Simulation summary

With DFT (PBEsol), we obtain for Na3LuBr6 (R3) an elastic constant C13 of 14.23 GPa, an elastic constant C33 of 26.92 GPa, an elastic constant C44 of 8.53 GPa, a Poisson's ratio (Hill average) of 0.330, a longitudinal speed of sound in a polycrystal of 2.672 km/s and a transverse speed of sound in a polycrystal of 1.347 km/s. With hybrid DFT (HSE06), we obtain for Mg2CdZnS4 (I-42m) an elastic constant C13 of 53.76 GPa, an elastic constant C33 of 78.03 GPa, an elastic constant C44 of 33.07 GPa, a Poisson's ratio (Hill average) of 0.337, a longitudinal speed of sound in a polycrystal of 5.358 km/s and a transverse speed of sound in a polycrystal of 2.656 km/s.